DFT results

At the r2SCAN + SOC level, BaCuTeF [P4/nmm, tetragonal] shows a magnitude of the valence-band spin splitting of 0.00 meV, a valence-band spin-splitting strength α_v of 0.00 eV Å, a CB spin splitting of 0.00 meV and a spin-splitting coefficient α_CB of 0.00 eV Å.

At the r2SCAN + SOC level, Rb2HgBrCl3 [Immm, orthorhombic] shows a magnitude of the valence-band spin splitting of 0.00 meV, a valence-band spin-splitting strength α_v of 0.00 eV Å, a CB spin splitting of 0.00 meV and a spin-splitting coefficient α_CB of 0.00 eV Å.

According to r2SCAN + SOC, Cs2Sn(NH2)6 [P-3, trigonal] has a magnitude of the valence-band spin splitting of 0.00 meV, a valence-band spin-splitting strength α_v of 0.00 eV Å, a CB spin splitting of 0.00 meV and a spin-splitting coefficient α_CB of 0.00 eV Å.

According to r2SCAN + SOC, KNa3Ag2As2 [Pm, monoclinic] has a magnitude of the valence-band spin splitting of 0.00 meV, a CB spin splitting of 0.00 meV and a spin-splitting coefficient α_CB of 0.20 eV Å.

At the r2SCAN + SOC level, Cs2Pt3S4 [Fmmm, orthorhombic] shows a magnitude of the valence-band spin splitting of 0.00 meV, a valence-band spin-splitting strength α_v of 0.00 eV Å, a CB spin splitting of 0.00 meV and a spin-splitting coefficient α_CB of 0.00 eV Å.

According to r2SCAN + SOC, NaSCN [Pnma, orthorhombic] has a magnitude of the valence-band spin splitting of 0.00 meV, a valence-band spin-splitting strength α_v of 0.00 eV Å, a CB spin splitting of 0.00 meV and a spin-splitting coefficient α_CB of 0.00 eV Å.

According to r2SCAN + SOC, SrYAuTe3 [Cmcm, orthorhombic] has a magnitude of the valence-band spin splitting of 0.00 meV, a valence-band spin-splitting strength α_v of 0.00 eV Å, a CB spin splitting of 0.00 meV and a spin-splitting coefficient α_CB of 0.00 eV Å.

At the r2SCAN + SOC level, SrAg2TiS4 [I222, orthorhombic] shows a magnitude of the valence-band spin splitting of 0.00 meV, a valence-band spin-splitting strength α_v of 0.18 eV Å, a CB spin splitting of 0.00 meV and a spin-splitting coefficient α_CB of 0.15 eV Å.

According to r2SCAN + SOC, CsAgBaCl4 [P21/m, monoclinic] has a magnitude of the valence-band spin splitting of 0.00 meV, a valence-band spin-splitting strength α_v of 0.00 eV Å, a CB spin splitting of 0.00 meV and a spin-splitting coefficient α_CB of 0.00 eV Å.

According to r2SCAN + SOC, RbTlSiTe2S [C2/m, monoclinic] has a magnitude of the valence-band spin splitting of 0.00 meV, a valence-band spin-splitting strength α_v of 0.00 eV Å, a CB spin splitting of 0.00 meV and a spin-splitting coefficient α_CB of 0.00 eV Å.

At the r2SCAN + SOC level, Sr3ZnTa2O9 [P-3m1] shows a magnitude of the valence-band spin splitting of 0.00 meV, a valence-band spin-splitting strength α_v of 0.00 eV Å, a CB split-off energy of 0.34 eV, a CB spin splitting of 0.00 meV and a spin-splitting coefficient α_CB of 0.00 eV Å.

At the r2SCAN + SOC level, Ag3InHfTe4 [P-43m] shows a magnitude of the valence-band spin splitting of 5 meV, a CB spin splitting of 45 meV and a spin-splitting coefficient α_CB of 0.58 eV Å.